Simulation summary

formula  symmetry  method  result
C14H9ClN4O2  P21  r2SCAN+rVV10  hole effective mass along b 2.1 mₑ; m_h* along a 3.6 mₑ
Nb2SiSe4  P21/c  r2SCAN+rVV10  hole effective mass along b 0.44 mₑ; hole effective mass m_h* at 4° from [100] 1.1 mₑ; effective hole mass along a direction tilted 4° from the normal to the a–b plane 3.0 mₑ
C14H16CuN8O10  P-1, #2  r2SCAN+rVV10  hole mass m_h at 2° off the b-axis 1.7 mₑ; effective mass of holes in a direction inclined at 15° to [1−11] 15 mₑ
potassium silver copper chloride (K2AgCuCl4)  Imma, #74  r2SCAN+rVV10  m_h* along a 19 mₑ; hole effective mass along b 33 mₑ; effective mass of holes in the c direction 36 mₑ
YAgSe2  P-3m1  r²SCAN  in-plane (ab) hole effective mass 0.40 mₑ; effective mass of holes in the c direction 0.66 mₑ
zirconium iron nickel antimonide (Zr2FeNiSb2)  R3m, #160  r²SCAN  in-plane (ab) hole effective mass 1.1 mₑ; effective mass of holes in the c direction 1.6 mₑ
Ba4AsNI2  P2/m, #10  r2SCAN+rVV10  hole effective mass along b 3.1 mₑ; hole effective mass m_h* at 5° from [100] 4.1 mₑ; effective hole mass along a direction tilted 5° from the normal to the a–b plane 11 mₑ
C6H22N4O16P4Zn4  P-1, #2  r2SCAN+rVV10  hole mass m_h at 15° off the b-axis 7.0 mₑ; effective mass of holes in a direction inclined at 16° to [011] 15 mₑ